Calculated properties

Formula, Space group, Functional, Result
NbCu2SmSr2O8, "I4/mcm, tetragonal", r2SCAN+U, quadrupole coupling size (Cu) 64.5 MHz; highest NQR line (Cu) 32.2 MHz; field gradient Vzz (Nb) -10.6 ×10²¹ V/m²; field gradient's asymmetry (Nb) 0.00; quadrupole coupling size (Nb) 81.9 MHz; highest NQR line (Nb) 13.6 MHz
ThRuH3, Cmcm, r2SCAN, quadrupole coupling size (Ru) 66.7 MHz; highest NQR line (Ru) 19.8 MHz
Ba3AsOCl, "P21/m, monoclinic", r2SCAN+rVV10, quadrupole coupling size (O) 1.06 MHz; highest NQR line (O) 0.287 MHz; field gradient Vzz (Cl) -1.67 ×10²¹ V/m²; field gradient's asymmetry (Cl) 0.89; quadrupole coupling size (Cl) 3.29 MHz; highest NQR line (Cl) 1.85 MHz
PaCuBaS4, "P21/m, monoclinic", r2SCAN, quadrupole coupling size (Cu) 5.94 MHz; highest NQR line (Cu) 2.97 MHz; field gradient Vzz (Pa) 43.0 ×10²¹ V/m²; field gradient's asymmetry (Pa) 0.79